* alpha-quartz SiO2 [P3221], Ge on Si's site next to interstitial K, charge 0, spin 1/2, about C1 symmetry, nucleus: K with 8 O at 2.43 to 2.88 Å, part of the defect, 3.09 Å from the atom with the most spin: PBEsol on HSE06 geometries (remark: this charge is never the stable one; the isotropic part lacks core polarization) isotropic ³⁹K hyperfine coupling a 1.48 MHz, axial ³⁹K hyperfine coupling b (A∥ = a + 2b) 0.10 MHz